211 MAX phase V2AlC (10-10), 10.1 Å thick film by DFT (PBE) => workfunction 3.88 eV
Ni2Ga3 (0001) (#164), 14.8 Å thick film by r2SCAN meta-GGA => workfunction 4.62 eV